Simulation summary

crystal, case, method, remark, result
clean TiN(100) surface, "reaction [C4H9S]* + Zr(NMe2)4 → NMe2* + [C4H9S]Zr(NMe2)3 (Zr(NMe2)4 = tetrakis(dimethylamido)zirconium) at a full inhibitor layer of butanethiol (bound by BuSH → C4H9S* + ½ H2; 5.6 per nm²), less one molecule per cell,, 1.78 nm² surface unit cell, gas-phase pressure of 10 Pa", transition-state theory on optB88-vdW//r²SCAN+rVV10, "not checked against measurements; a higher saddle may lie on the way; from a constrained structure, not a true saddle; other bonds change too; the reference layer relaxed to a lower form; with estimated vibrations", log10 of the rate constant of the reverse reaction in s⁻¹ at 250 °C -0.4
bare W(110), "reaction HfCp(NMe2)3 → C11H22HfN3* + H* (by C-H scission; HfCp(NMe2)3 = (cyclopentadienyl)tris(dimethylamido)hafnium) at a full inhibitor layer of C6H6 (bound by C6H6 → C6H5* + ½ H2; 2.7 per nm²), 1.48 nm² cell, gas at 10 Pa", transition-state theory on optB88-vdW//r²SCAN+rVV10, "not checked against measurements; a product has no bond to the surface, and might desorb; with estimated vibrations", log10 of the rate constant of the reverse reaction in s⁻¹ at 250 °C 8.0
amorphous Al₂O₃ with 7.2 OH/nm², "reaction MoCl5 → MoCl4* + Cl* at a full inhibitor layer of hexafluoroacetylacetone (enol) (bound by Hhfac + OH* → C5HO2F6* + H2O; 2.7 per nm²), 1.11 nm² surface unit cell, gas-phase pressure of 10 Pa", transition-state theory on optB88-vdW//r²SCAN+rVV10, "not checked against measurements; a product has no bond to the surface, and might desorb; a surface atom is drawn up, over an unknown barrier; an unconfirmed saddle; one patch of a glass that a learned potential made; other bonds change too; the slab has a lower form; with estimated vibrations", log10 of the rate constant of the reverse reaction in s⁻¹ at 400 °C -0.2
bare Mo(110), "reaction MoO2Cl2 → MoO2Cl* + Cl* at a full inhibitor layer of butylphosphonic acid (bound by BuPO3H2 → PC4H10O3* + ½ H2; 5.9 per nm²), less one molecule per cell,, 1.54 nm² cell, gas at 10 Pa", transition-state theory on optB88-vdW//r²SCAN+rVV10, "not checked against measurements; from a constrained structure, not a true saddle; other bonds change too; the reference layer relaxed to a lower form; the top may be a constrained point on the way into the layer; with estimated vibrations", log10 of the rate constant of the reverse reaction in s⁻¹ at 400 °C 2.5
bare Ru(0001), "reaction C4H11OSi* + H2O → SiMe3(OMe) + OH* at a full inhibitor layer of methoxytrimethylsilane (bound by SiMe3(OMe) → SiC4H11O* + ½ H2; 2.5 per nm²), 1.57 nm² cell, gas at 10 Pa", transition-state theory on rev-vdW-DF2//r²SCAN+rVV10, r2SCAN+rVV10 missed its lab check on layers' densities and losses; some of the layer's molecules broke further as it was packed, log10 of the rate constant of the reverse reaction in s⁻¹ at 250 °C 6.6; Arrhenius activation energy for product desorption into the gas phase at 250 °C 0.59 eV; base-10 logarithm of the product desorption rate constant in s⁻¹ at 250 °C 12.7; log10 of the fraction of impinging molecules that react at 250 °C -7.1
amorphous HfO₂ with 6.7 OH/nm², "reaction O-H* + Hf(OtBu)4 → O-Hf(OtBu)3* + tBuOH (Hf(OtBu)4 = tetrakis(tert-butoxo)hafnium) at a full inhibitor layer of (dimethylamino)trimethylsilane (bound by SiMe3(NMe2) + H* → SiC3H9* + C2H7N; 2.5 per nm²), 1.19 nm² surface unit cell, gas-phase pressure of 10 Pa", transition-state theory on ωB97M-V//r²SCAN+rVV10, "not checked against measurements; a surface atom is drawn up, over an unknown barrier; from a constrained structure, not a true saddle; one patch of a glass that a learned potential made; the top may be a constrained point on the way into the layer; with estimated vibrations", log10 of the rate constant of the reverse reaction in s⁻¹ at 250 °C 9.1; log10 of the fraction of impinging molecules that react at 250 °C -14.6
clean Cu(111), "reaction [C6H4S]H* + RuO4 → [C6H4S]ORuO2(OH)* at a full inhibitor layer of benzenethiol (bound by PhSH → C6H5S* + ½ H2; 5.4 per nm²), 1.48 nm² surface unit cell, gas-phase pressure of 10 Pa", transition-state theory on rev-vdW-DF2//r²SCAN+rVV10, not checked against measurements; with estimated vibrations, log10 of the rate constant of the reverse reaction in s⁻¹ at 250 °C -1.6; log10 of the fraction of impinging molecules that react at 250 °C -5.4
amorphous SiO₂ with 4.1 OH/nm², "reaction O-H* + SiMe3(NEt2) → O-SiMe3* + HNEt2 (SiMe3(NEt2) = (diethylamino)trimethylsilane), 1.45 nm² surface unit cell, gas-phase pressure of 10 Pa", transition-state theory on rev-vdW-DF2//r²SCAN+rVV10, this method missed its lab check on sticking probabilities; one patch of a glass that a learned potential made; the reference surface relaxed to a lower form; the slab has a lower form, log10 of the rate constant of the reverse reaction in s⁻¹ at 250 °C 1.9; log10 of the fraction of impinging molecules that react at 250 °C -3.1